DFT results

formula & system & functional & remark & result \\
\hline
aqueous cleavage of the Ga-N bond of Ga(OH)2(H2O)-NHGa(OH)2(H2O) (a cluster model of GaN) by H2O2 (keeping its O-O bond) & 1 M etchant, 3 more waters treated explicitly, bond from the metal to the incoming group forms first & ωB97M-V/SMD//B3LYP-D4 & this method missed its lab check; the metal has fewer neighbors than in many solids, so may react far more easily than its film; the metal may hold too few waters; ωB97M-V's barriers on metals are below measured ones; forms with a further bridge, which can be much lower, were left out & Gibbs energy barrier at 25 °C (largest rise from the reactants or any minimum reached first) 68.5 kJ/mol; log10 of the Eyring rate per bond in s⁻¹ (25 °C, 1 mol/L of etchant) 0.8 \\
aqueous cleavage of the Si-N bond of Si(OH)-NH at a corner of the cage Si4(NH)6, whose other corners bear H (a cluster model of silicon nitride) by acid hydrolysis with H3O⁺ & explicit solvation by 3 further H2O, 1 mol dm⁻³ etchant, by an associative mechanism & r²SCAN-D4/SMD//B3LYP-D4 & this method missed its lab check; ωB97M-V's Si-N barriers are far below those from measured etch rates & Gibbs energy barrier at 25 °C (largest rise from the reactants or any minimum reached first) 22.0 kJ/mol; log10 of the Eyring rate per bond in s⁻¹ (25 °C, 1 mol/L of etchant) 8.9 \\
cleavage of the Si–O bond by aqueous OH⁻ in the Si(OH)$_2$F-OSi(OH)$_3$ cluster model of SiO$_2$ & 1 further explicit water, etchant at 1 mol/L, associative path & PBE0-D3(BJ)/SMD//B3LYP-D4 & this method missed its lab check; with so few waters the separated reactants lie too high, so the etchant seems too reactive & Gibbs energy barrier at 25 °C (largest rise from the reactants or any minimum reached first) 45.9 kJ/mol; log10 of the Eyring rate per bond in s⁻¹ (25 °C, 1 mol/L of etchant) 4.8 \\
aqueous Si–N bond cleavage in Si(NH$_2$)$_2$F-NHSiH$_3$ (Si3N4 cluster model) by H2O with the assistance of NH$_3$ & 1 M etchant, 3 more waters treated explicitly, associative channel, distinct from the lowest-lying path found & ωB97M-V/SMD//B3LYP-D4 & this method missed its lab check; ωB97M-V's Si-N barriers are far below those from measured etch rates & Gibbs energy barrier at 25 °C (largest rise from the reactants or any minimum reached first) 62.5 kJ/mol \\
reaction in which H$_2$O$_2$ in water oxidizes the germanium–sulfur bond of the GeS$_2$ model cluster GeH$_2$(OH)-SGeH$_3$ & reactants plus 3 explicit H2O, etchant conc. 1 M, multistep oxidative route & ωB97M-V/SMD//B3LYP-D4 & this method missed its lab check; leaves out a competing branch in which the oxidant splits; B3LYP-D4 and ωB97M-V disagree, so the saddle may be misplaced; probably too high, as this functional overestimates saddles with a long O-O bond & Gibbs energy barrier at 25 °C (largest rise from the reactants or any minimum reached first) 165.1 kJ/mol; log10 of the Eyring rate per bond in s⁻¹ (25 °C, 1 mol/L of etchant) -16.1; log10 of the second-order Eyring rate constant per bond in L mol⁻¹ s⁻¹ (25 °C, dilute limit) -16.1 \\
Si–C bond cleavage in the SiC or SiCO cluster model SiF$_3$-CH(SiH$_3$)$_2$ by F⁻ in aqueous solution & explicit solvation by 3 further H2O, 1 mol dm⁻³ etchant, by an associative mechanism & LC-ωPBE-D3(BJ)/SMD//B3LYP-D4 & this method missed its lab check & Gibbs energy barrier at 25 °C (largest rise from the reactants or any minimum reached first, even off the path) 120.7 kJ/mol; log10 of the Eyring rate per bond in s⁻¹ (25 °C, 1 mol/L of etchant) -8.4 \\
the aqueous cleavage of the Ge-Si bond of Ge(OH)3-SiH3 (a cluster model of SiGe) by F⁻ & 3 further explicit waters, etchant at 1 mol/L, associative path & ωB97M-V/SMD//B3LYP-D4 & this method missed its lab check; ωB97M-V's barriers for Ge and SiGe are far above those from measured etch rates & Gibbs energy barrier at 25 °C (largest rise from the reactants or any minimum reached first) 140.9 kJ/mol; log10 of the Eyring rate per bond in s⁻¹ (25 °C, 1 mol/L of etchant) -11.9; log10 of the second-order Eyring rate constant per bond in L mol⁻¹ s⁻¹ (25 °C, dilute limit) -11.9 \\
aqueous-phase Si–O bond scission by HF + H$_3$O⁺ in the SiO$_2$ model cluster Si(OSiH$_3$)(OH)$_2$-OSiH$_3$ & associative reaction path, 1 M etchant as a preformed complex, 3 added explicit waters & LC-ωPBE-D3(BJ)/SMD//B3LYP-D4 & this method missed its lab check & Gibbs energy barrier at 25 °C (largest rise from the reactants or any minimum reached first) 72.7 kJ/mol; log10 of the Eyring rate per bond in s⁻¹ (25 °C, 1 mol/L of preassociated etchant) 0.1 \\
aqueous reaction of HCl with [Al(OH)$_3$-NH$_2$]⁻, a cluster representing AlN in base, to break the Al-N bond & reactants plus 3 explicit H2O, preformed etchant complex conc. 1 M, incoming group attaches to the metal first & ωB97M-V/C-PCM//B3LYP-D4 & this method missed its lab check; the metal has fewer neighbors than in many solids, so may react far more easily than its film; the metal may hold too few waters; ωB97M-V's barriers on metals are below measured ones & Gibbs energy barrier at 25 °C (largest rise from the reactants or any minimum reached first) 35.6 kJ/mol; log10 of the Eyring rate per bond in s⁻¹ (25 °C, 1 mol/L of preassociated etchant) 6.6 \\
zirconium silicate model compound Si(OH)$_3$-OZr(OH)$_3$ undergoing Si–O cleavage by H$_3$PO$_4$ in aqueous medium & explicit solvation by 3 further H2O, 1 mol dm⁻³ etchant, by an associative mechanism & PBE0-D3(BJ)/SMD//B3LYP-D4 & this method missed its lab check; the metal has fewer neighbors than in many solids, so may react far more easily than its film; the metal may hold too few waters; forms with a further bridge, which can be much lower, were left out & Gibbs energy barrier at 25 °C (largest rise from the reactants or any minimum reached first) 74.4 kJ/mol; log10 of the Eyring rate per bond in s⁻¹ (25 °C, 1 mol/L of etchant) -0.2 \\
reaction in which H$_2$O$_2$ in water oxidizes the silicon–germanium bond of the SiGe model cluster Si(GeH$_3$)(OH)$_2$-GeH$_3$ & reactants plus 3 explicit H2O, etchant conc. 1 M, multistep oxidative route & ωB97M-V/SMD//B3LYP-D4 & this method missed its lab check; ωB97M-V's barriers for Ge and SiGe are far above those from measured etch rates & Gibbs energy barrier at 25 °C (largest rise from the reactants or any minimum reached first) 99.2 kJ/mol; log10 of the Eyring rate per bond in s⁻¹ (25 °C, 1 mol/L of etchant) -4.6; log10 of the second-order Eyring rate constant per bond in L mol⁻¹ s⁻¹ (25 °C, dilute limit) -4.6 \\
aqueous cleavage of the Al-N bond of [Al(OH)3-NH2]⁻ (a cluster model of AlN in an alkali) by acid hydrolysis with H3O⁺ & 3 more waters included explicitly, 1 mol dm⁻³ etchant, proceeds by hydrolysis & r²SCAN-D4/SMD//B3LYP-D4 & this method missed its lab check; the metal has fewer neighbors than in many solids, so may react far more easily than its film; the metal may hold too few waters; ωB97M-V's barriers on metals are below measured ones & Gibbs energy barrier at 25 °C (largest rise from the reactants or any minimum reached first) 29.5 kJ/mol; log10 of the Eyring rate per bond in s⁻¹ (25 °C, 1 mol/L of etchant) 7.6 \\
reaction in which Br$_2$ in water oxidizes the germanium–sulfur bond of the GeS$_2$ model cluster GeH$_2$(OH)-SGeH$_3$ & pathway other than the lowest located, oxidation via two or more elementary steps, 3 additional waters treated explicitly, 1 molar etchant & PBE0-D3(BJ)/SMD//B3LYP-D4 & this method missed its lab check; rough, as a constrained structure stands in for a saddle; the vibrations don't confirm a saddle & Gibbs energy barrier at 25 °C (largest rise from the reactants or any minimum reached first) 26.5 kJ/mol \\
Si-O bond breaking by HF(aq) in SiO$_2$ modeled as a Si(OH)$_3$-OSiH$_3$ cluster & explicit solvation by 4 further H2O, 1 mol dm⁻³ etchant, by an associative mechanism & r²SCAN-D4/SMD//B3LYP-D4 & this method missed its lab check & Gibbs energy barrier at 25 °C (largest rise from the reactants or any minimum reached first) 48.5 kJ/mol; log10 of the Eyring rate per bond in s⁻¹ (25 °C, 1 mol/L of etchant) 4.3 \\
aqueous cleavage of the In-N bond of In(OH)2(H2O)-NHIn(OH)2(H2O) (a cluster model of InN) by H2O2 (keeping its O-O bond) & 1 M etchant, 3 more waters treated explicitly, bond from the metal to the incoming group forms first & r²SCAN-D4/SMD//B3LYP-D4 & this method missed its lab check; the metal has fewer neighbors than in many solids, so may react far more easily than its film; the metal may hold too few waters; ωB97M-V's barriers on metals are below measured ones; forms with a further bridge, which can be much lower, were left out & Gibbs energy barrier at 25 °C (largest rise from the reactants or any minimum reached first) 64.3 kJ/mol; log10 of the Eyring rate per bond in s⁻¹ (25 °C, 1 mol/L of etchant) 1.5 \\
aqueous silicon–hydrogen bond oxidation in the Si(GeH$_3$)$_2$(OH)–H cluster model of SiGe with H$_2$O$_2$ as the oxidant & reactants plus 3 explicit H2O, etchant conc. 1 M, multistep oxidative route & ωB97M-V/SMD//B3LYP-D4 & this method missed its lab check & Gibbs energy barrier at 25 °C (largest rise from the reactants or any minimum reached first) 118.0 kJ/mol; log10 of the Eyring rate per bond in s⁻¹ (25 °C, 1 mol/L of etchant) -7.9; log10 of the second-order Eyring rate constant per bond in L mol⁻¹ s⁻¹ (25 °C, dilute limit) -7.9 \\